{"compound": "In3AsTe3", "space_group": "I-43m", "method": "r²SCAN+rVV10", "rigidity modulus [GPa]": 17, "Young's modulus E [GPa]": 45}